LDA gives HfSn2S5Se (P3m1) a directional harmonic mean hole mass ⟨1/mh*⟩⁻¹ of 0.543 m_e. LDA gives MoTi3Si3Ge (Pm) (-2% uniaxial strain along [100]) a DOS within ~0.2 eV of EF of 0.588 states/eV per atom. PBE gives In2Ga2P3Sb (Pm) (on the lattice of In2Ga2As3Sb) a mean nearest-neighbour distance of 2.565 Å and an avg. NN distance at the P site (4 neighbors) of 2.590 Å. TPSS predicts that a freestanding sheet of arsenic(III) sulfide has an EA of 4.34 eV.